Simulation summary

## zirconium sulfide ZrS2 in P21/m, No. 11
r2SCAN results
electron effective mass for density of states calculations: 0.74 m_0
effective conduction band density of states (300 K): 1.6e+19 cm⁻³
energy distance from the lowest conduction band to the next: 0.41 eV
m_h: 0.73 m_0
m_h* (DOS): 1.4 m_0
N_V (300 K): 4e+19 cm⁻³

## Cd(BF4)2 in C2/c
r2SCAN results
E above hull: 20 meV/atom
atomization energy per atom: 4.79 eV per atom
mass density: 3.42 g/cm3

## Hf5Zn4Al intermetallic in P4/mmm, No. 123
r2SCAN results
real part of the dielectric function at 633 nm: 4.1
dielectric loss factor ε″ at 633 nm wavelength: 26

## Eu2B5O9Cl in Pnn2, No. 34
r2SCAN shifted to the HSE06 gap results
n_∞: 1.67
clamped-ion dielectric permittivity ε(∞): 2.78
refractive index n (λ = 589 nm): 1.69
optical birefringence (λ → ∞): 0.007
birefringence at 589 nm: 0.012
Abbe number: 37

## scandium platinum aluminum silicide ScPtAlSi in C2/m, No. 12
r2SCAN results
Fermi-level density of states: 0.27 per eV per atom

## sodium titanium vanadium oxide Na3Ti2VO6 in P-1, No. 2
r2SCAN+U results
volume per atom: 11 Å³ per atom

## ScNiRuIn intermetallic in F-43m, No. 216
r2SCAN results
computed energy band gap: 0.0 eV

## RbLaHgTe3 in Cmcm
r2SCAN+rVV10 shifted to the HSE06 gap results
n_∞: 2.67
clamped-ion dielectric permittivity ε(∞): 7.12
refractive index n (λ = 589 nm): 3.10
optical birefringence (λ → ∞): 0.161
birefringence at 589 nm: 0.264
direct absorption onset at α = 1 μm⁻¹: 1.91 eV

## C10H10N4O6 in Fdd2, No. 43
r2SCAN+rVV10 results
H–N nearest-neighbor distance: 1.06 Å
C–H nearest-neighbor distance: 1.08 Å
O–N nearest-neighbor distance: 1.25 Å
nearest-neighbour spacing d(C–C): 1.38 Å

## VCl2F2 in P2/c
r2SCAN+U+rVV10 shifted to the HSE06 gap results
computed onset–gap separation (E_onset − E_gap): 0.03 eV
direct absorption onset at α = 10 μm⁻¹: 2.49 eV
direct absorption coefficient at 589 nm: 1.1 per μm
photovoltaic efficiency limit of a 0.5 μm film from direct optical transitions: 19.8 %

## La6SiAs2Te3 in C2/m, No. 12
r2SCAN+rVV10 results
ρλ along the worst axis: 31.6 ×10⁻¹⁶ Ω m²

## AgScSnTe3 in Cmcm
r2SCAN+rVV10 results
occupation n_5p per Sn atom: 1.8
occupation n_5s per Te atom: 1.8
occupied Te 5s band center relative to the valence band maximum: -11.30 eV
occupation n_5p per Te atom: 4.6
occupied Te 5p band center relative to the valence band maximum: -2.70 eV

## barium antimonide Ba5Sb9 in Fdd2, No. 43, 121Sb Mössbauer spectrum
r2SCAN+rVV10 results
average isomer shift relative to InSb: -0.57 mm/s

## Sc5ZrZn4 in P4/mmm
r2SCAN results
volume-normalized absorption cross section of a small nanosphere in water (400–700 nm): 18 μm²/μm³
volume-normalized absorption cross section of a small nanosphere in water (700–1350 nm): 7.5 μm²/μm³

## cesium osmium oxide CsOsO4 in I41/a, No. 88
r2SCAN shifted to the HSE06 gap results
computed onset–gap separation (E_onset − E_gap): 0.14 eV
direct absorption onset at α = 10 μm⁻¹: 2.00 eV
direct absorption coefficient at 589 nm: 0.023 per μm
photovoltaic efficiency limit of a 0.5 μm film from direct optical transitions: 6.9 %

## SrIrGa4 intermetallic in Pmma, No. 51
r2SCAN results
density of states at the Fermi level with spin-orbit coupling: 0.26 per eV per atom